formula & symmetry & functional & remark & mixing energy relative to KHfCl3 and KHfBr3 in the P63/mmc structure [meV per atom] \\
\hline
orthorhombic HfKBr2Cl & Cmcm & r2SCAN & doubtful: the cell and its end members may not have kept one structure & -3.498 \\